Q: What does transition-state theory on RPBE with r2SCAN+rVV10's prefactor give for a single W adatom on the Cu_0.75Sn_0.25 top layer of Cu(100) (remark: not checked against measurements; the adatom is metastable, as it's lower once it enters or rearranges the surface; the added element's arrangement is assumed; the prefactor is assumed, and may be tenfold off; only a scale, as the barrier is under 3 kT)?
A: The exchange frequency per pathway with a surface atom at 25 °C is 1.3e+12 s⁻¹, the exchange frequency per pathway with a surface atom at 100 °C is 1.4e+12 s⁻¹, the exchange frequency per pathway with a surface atom at 250 °C is 1.4e+12 s⁻¹ and the exchange frequency per pathway with a surface atom at 400 °C is 1.5e+12 s⁻¹.

Q: What does transition-state theory on r2SCAN+rVV10 give for a single Ru adatom on the Mo_0.75Ge_0.25 top layer of Mo(110) (remark: not checked against measurements; the added element's arrangement is assumed; the prefactor is assumed, and may be tenfold off)?
A: The exchange frequency per pathway with a surface atom at 25 °C is 53000 s⁻¹, the exchange frequency per pathway with a surface atom at 100 °C is 1.7e+06 s⁻¹, the exchange frequency per pathway with a surface atom at 250 °C is 8.7e+07 s⁻¹ and the exchange frequency per pathway with a surface atom at 400 °C is 7.8e+08 s⁻¹.

Q: What does transition-state theory on r2SCAN+rVV10 give for a single Ru adatom on W(110) with Sb in a quarter of its top layer (remark: not checked against measurements; the adatom is metastable, as it's lower once it enters or rearranges the surface; the adatom is partly embedded, or the surface buckles under it; the added element's arrangement is assumed; the prefactor is assumed, and may be tenfold off)?
A: The exchange frequency per pathway with a surface atom at 25 °C is 1e+10 s⁻¹, the exchange frequency per pathway with a surface atom at 100 °C is 3e+10 s⁻¹ and the exchange frequency per pathway with a surface atom at 250 °C is 1e+11 s⁻¹.

Task: estimate the transition-state theory on RPBE with r2SCAN+rVV10's prefactor result for a single Co adatom on Ta(110) with In in a quarter of its top layer (remark: not checked against measurements; functionals disagree on its spin; the added element's arrangement is assumed; the prefactor is assumed, and may be tenfold off).
Answer: exchange frequency per pathway with a surface atom at 25 °C 0.72 s⁻¹, exchange frequency per pathway with a surface atom at 100 °C 260 s⁻¹, exchange frequency per pathway with a surface atom at 250 °C 210000 s⁻¹ and exchange frequency per pathway with a surface atom at 400 °C 8.6e+06 s⁻¹